Computed values

Task: estimate the DFT-r2SCAN result for rhombohedral sodium manganese trifluoride (NaMnF3) in R3, rhombohedral.
Answer: cohesive energy Ec 4.29 eV atom⁻¹